Calculated properties

the learned potential PET-MAD, at its own relaxed structure and not DFT's gives SrAl in P4/nmm, No. 129 an equilibrium volume predicted by a machine-learned interatomic potential of 33.37 Å^3/atom, a MLIP formation energy (MLIP-relaxed structures) of -0.195 eV atom⁻¹ and an energy relative to competing phases from a machine-learning potential at its own optimized geometries of 68 meV atom⁻¹.
r²SCAN+rVV10 gives LiYZrON₂ in R3m, No. 160 a heat of formation of -2.25 eV atom⁻¹.
DFT-r2SCAN predicts that the (111) facet of Nb₆BiSb in Fmmm, No. 69 (remark: perhaps lowered by a distortion) has a surface energy of 1.38 J m⁻².
DFT-r2SCAN gives Mg₃MnScN₄ in C2/m, No. 12 a mean atomic volume of 11.7 Å^3/atom.
DFT-r2SCAN gives Cs2KLi2I5 in Pnma a net magnetic moment μ of 0.00 μB/atom.
LDA, by a search for non-collinear orders gives Mn3Pd in P-4m2 a net magnetic moment (non-collinear calculation) of 0.00 μB per formula unit.
DFT-r2SCAN predicts that Ag₃GaSiO₅ in P4/n, No. 85 has a theoretical density of 6.26 g/cm³, a signed distance to the hull of all other phases (positive above) of 46 meV atom⁻¹ and an E_coh per atom of 4.51 eV atom⁻¹.
DFT-r2SCAN gives MnV11N6H2 in Cm a modulus of elasticity in shear of 148 GPa and a Young's modulus of elasticity of 372 GPa.